First-principles data

## sapphire (aluminum(III) oxide), N-vacancy pair (N_{O}–V_{O}), charge 0, spin 1/2, about C1 symmetry, nucleus: O with 4 Al at 1.85 to 1.98 Å, 1.85 Å from the atom with the most spin
HSE results
p contribution to the site's PAW-sphere spin magnetisation: 0.013 electrons

## c-elemental silicon, N-Ni pair (N_{Si}–Ni_{i}), charge +1
r²SCAN results
remark: such values missed their lab check; one k-point can split like atoms by about 0.3 eV; the frozen core may make Si's shifts 10 to 20% too large
mean initial-state Si 2p binding energy shift of 2 atoms at 2.0 Å from the defect centre, relative to the pristine crystal: 1.25 eV
initial-state Si 2p core-level binding energy shift relative to the pristine crystal for an atom 2.6 Å from the defect center: 0.61 eV
initial-state Si 2p core-level binding energy shift relative to the pristine crystal for an atom 2.7 Å from the defect center: 1.20 eV
mean initial-state Si 2p binding energy shift of 2 atoms at 3.2 Å from the defect centre, relative to the pristine crystal: 0.47 eV
initial-state Si 2p core-level binding energy shift relative to the pristine crystal for an atom 3.4 Å from the defect center: 0.44 eV
mean initial-state Si 2p binding energy shift of 3 atoms at 3.9 Å from the defect centre, relative to the pristine crystal: 0.19 eV

## tetragonal (P42/nmc) Hf0.5Zr0.5O2, clamped to the polar phase's (101) plane at +3% biaxial strain, in its own lowest orientation, one quasi-random Hf16Zr16O64 cell
HSE06 on r²SCAN+rVV10 geometries results
remark: not checked against measurements; the tetragonal cell is distorted, and is tetragonal only on average
calculated band gap: 5.87 eV

## O adatom on N/Ti-terminated TiN(100)
RPBE//rev-vdW-DF2 results
remark: the same calculation in rev-vdW-DF2 missed its lab check
formation energy relative to H2O(g) and H2(g): -0.57 eV

## amorphous multicomponent oxide with In, Ga and Zn cations in a mole ratio of 3:1:1, In atom (bonded to 6 O at 2.05 to 2.45 Å), defect-free, quenched sample 2
HSE06 on r²SCAN geometries results
remark: such values missed their lab check, which had only other elements; a learned potential made the glass
nuclear quadrupole interaction constant C_Q(¹¹⁵In): 279 MHz

## β-Si3N4(0001) with 6.0 F and 6.0 NH per nm², recoil ejection of NH from the surface, kick 50° from the outward normal at a random open azimuth to the group NH as a whole, which has 2 N-Si bonds to the surface and whose N lies 1.32 Å below the highest atom, 1.50 nm² cell at 0 K
r²SCAN molecular dynamics results
remark: not checked against measurements; the threshold for a recoil of one of its atoms alone could be quite different
threshold recoil energy: 11.4 eV
recoil-threshold to frozen-atom-removal energy ratio: 1.50

## clean AlN(10-10) slab, C atom (bonded to H, 2 C and Ru; one of 5 alike) of intact adsorbed RuCp2, coverage 1.08 per nm²
HSE06 ΔSCF on r²SCAN+rVV10 geometries results
remark: its lab check passed, but had no case like this; partly dissociated, with a bond stretched by over 18%
binding energy Eb of the carbon 1s level with respect to the vacuum level of the surface without adsorbates (calibrated to one measured line): 290.97 eV

## free-standing (110)-cut slab of CaF₂-type CeO2 (Fm-3m) containing 8 cation planes, with 4 H2O taken up on each face per 42 Å² cell
r²SCAN+rVV10 results
remark: not checked against measurements
cation interlayer distance d_1,2, counted from the surface and averaged over the two sides of the slab: 1.963 angstrom
cation interlayer distance d_2,3, counted from the surface and averaged over the two sides of the slab: 1.896 angstrom
cation interlayer distance d_3,4, counted from the surface and averaged over the two sides of the slab: 1.938 angstrom
cation interlayer distance d_4,5, counted from the surface and averaged over the two sides of the slab: 1.906 angstrom

## gas-phase reaction SiF2(CH3)2 → SiF2CH3 + CH3
ωB97M(2)//PBE0-D3(BJ) results
298 K enthalpy of reaction: 415.1 kJ mol⁻¹

## amorphous multicomponent oxide with In, Ga and Zn cations in a mole ratio of 1:4:1, O atom (neighbours Ga at 1.86 Å (which has 4 O), Ga at 1.92 Å (3 O), Ga at 1.92 Å (4 O); 2.67 Å from the defect) at an O vacancy (charge +1; the missing O was bonded to 1 In and 2 Ga; nearest metals In at 1.4 Å, Ga at 1.8 Å, Ga at 3.2 Å, Ga at 3.3 Å and Ga at 3.4 Å)
r²SCAN results
remark: not checked against measurements; a learned potential made the glass; this form is never the stable one in HSE06
¹⁷O a_iso: -48.8 MHz
principal ¹⁷O hyperfine coupling constant of smallest magnitude: -37.4 MHz
¹⁷O hyperfine principal value (intermediate in magnitude): -37.7 MHz
principal value of A(¹⁷O) with the largest magnitude: -71.4 MHz

## the reaction cyclo[C(CHCH2)CHCHCHCHCH]* → cyclo[C(CHCH)CHCHCHCHCH]* + H* on Ru(10-15)
harmonic transition-state theory on optB88-vdW//rev-vdW-DF2 results
remark: the same calculation in rev-vdW-DF2 missed its lab check on barriers
200 °C forward rate constant, log10(k/s⁻¹): 6.5
300 °C forward rate constant, log10(k/s⁻¹): 7.6
400 °C forward rate constant, log10(k/s⁻¹): 8.3
300 °C reverse rate constant per site at unit coverages, log10(k/s⁻¹): 6.6
log₁₀ of the surface reaction probability per collision from the gas phase at 300 °C: 0.0

## free-standing (011) slab of polar orthorhombic (Pca21) Hf0.5Zr0.5O2 with 8 cation layers, polar axis c, Hf and Zr in alternate planes, 1×2 cell, with 3 × (F⁻ added on the positive face and O replaced by F on the negative face) per 75 Å² cell
r²SCAN+rVV10 results
remark: not checked against measurements
interlayer spacing between cation layers 7 and 8 (numbered from the positively polarized surface): 1.671 angstrom

## 3C-SiC in F-43m, Ag on Si's site, with the pure elements as reservoirs
r²SCAN with HSE06 band edges results
remark: not converged with the cell's size; not checked against measurements
formation energy with the Fermi level at midgap: 6.74 eV
preferred defect charge q with the electron chemical potential at mid-gap: 0.00 e

## gas-phase dissociative ionization e⁻ + (CH2SiH2)2 → C2H7Si2⁺ (SMILES [CH]1[SiH2]C[SiH2]1) (rearranged) + H + 2 e⁻, parent molecule: 1,3-disilacyclobutane
PBE0-D3(BJ)//ωB97X-D3(BJ) results
remark: not checked against measurements
0 K thermochemical threshold energy: 10.58 eV

## aminated monoclinic HfO2(001), with 3.8 bridging NH2 and 3.8 bridging OH per nm², recoil ejection of NH2 from the surface, kick along the outward normal to the group NH2 as a whole, which has 2 N-Hf bonds to the surface and whose N lies 0.82 Å below the highest atom, 1.06 nm² cell at 0 K, one trajectory after a recoil of 5.858 eV
r²SCAN molecular dynamics results
Δr_max of the slab atoms as the ejected NH2 comes clear: 0.31 angstrom

## Cl atom transfer from adsorbed AlBrCl to the Al-terminated Al3Ti(110) surface, leaving AlBr*
RPBE//rev-vdW-DF2 results
remark: this method puts whole depositions too far uphill
reaction energy at infinite separation of the adsorbed species: 0.28 eV

## interstitial H near the interface of amorphous Al2O3 on amorphous InGa3Zn2O8, 0.1 Å into the amorphous InGa3Zn2O8 from interface 2, bonded to 1 O at charge +1, bonded to 1 Ga + 1 In at charge -1
HSE results
remark: one site in one model; shallow levels aren't counted; includes a wider rearrangement of the stack
stable charge state q for any EF in the a-InGa3Zn2O8 gap: 1 e

## the gas-phase protolysis Ni(CH2CHCH2)2 + CH3OH → Ni(CH2CHCH2)(CH3O) + CH3CHCH2
ωB97X-D3(BJ) results
ΔS_rxn at 298 K and 1 bar: 40.5 J/(mol K)
ZPE contribution to the enthalpy of reaction: -2.0 kJ mol⁻¹

## F_O defect in a-In-Ga-O (In/Ga = 1/5), at an O site originally bonded to Ga at 1.85 Å, Ga at 1.86 Å, In at 2.18 Å
HSE results
remark: a learned potential made the glass; not checked against measurements; one site in one model
(+/−) thermodynamic transition level below the conduction band edge: -0.36 eV

## amorphous multicomponent oxide with In, Ga and Zn cations in a mole ratio of 5:1:6, O atom (bonded to 1 In and 3 Zn; 3.27 Å from the defect) at interstitial H (charge +1; as a hydroxyl; nearest metals Zn at 2.4 Å, Zn at 2.4 Å, In at 2.5 Å, Zn at 2.8 Å and In at 2.9 Å)
LAK on r²SCAN geometries results
remark: such values missed their lab check; a learned potential made the glass
¹⁷O quadrupolar coupling constant C_Q: -2.51 MHz

## the gas-phase reaction ReO3Br → ReO3 + Br
a collision-limit estimate on ωB97M-V//PBE0-D3(BJ) results
remark: not checked against measurements
log10 of an upper bound on the high-pressure rate constant in s⁻¹ at 200 °C: -18.8
log10 of an upper bound on the high-pressure rate constant in s⁻¹ at 300 °C: -12.6
log10 of an upper bound on the high-pressure rate constant in s⁻¹ at 400 °C: -8.2

## InGaZnO4 (amorphous), O atom (bonded to 2 In, 1 Ga and 1 Zn; 3.89 Å from the defect) at an O vacancy (charge 0; the missing O was bonded to 1 In and 3 Zn; nearest metals In at 1.6 Å, Zn at 1.8 Å, Zn at 2.2 Å, Zn at 2.6 Å and In at 3.2 Å)
r²SCAN results
remark: not checked against measurements; a learned potential made the glass; with the core hole its sign may differ
initial-state oxygen 1s core-electron binding energy minus its mean value in the film without defects: 0.36 eV
ΔEB(O 1s, initial state) with respect to the same site in the defect-free cell: 0.15 eV

## CH3NH2 bound to the Si-terminated (210) face of HfSi (unit cell with b < c < a)
r²SCAN+rVV10//rev-vdW-DF2 results
remark: the same calculation in rev-vdW-DF2 missed its lab check on binding energies
harmonic Gibbs free energy of adsorption at 10 Pa and 200 °C: -0.37 eV
harmonic Gibbs free energy of adsorption at 10 Pa and 300 °C: -0.13 eV
harmonic Gibbs free energy of adsorption at 10 Pa and 400 °C: 0.11 eV

## V_O near the interfaces of a HfO2/SiO2 bilayer on Si(001), 0.7 Å into the amorphous SiO2 from interface 1, the upper (001) face of Si against SiO2, total charge 0, reaction: Si-Si + HF → Si-F + H-Si
HISS results
remark: one path at one site in one model; an end point may not be fully relaxed; the path dips below its start; the reactants have a lower arrangement; not checked against measurements
forward activation energy: 1.29 eV
total-energy change from initial to final state: -1.84 eV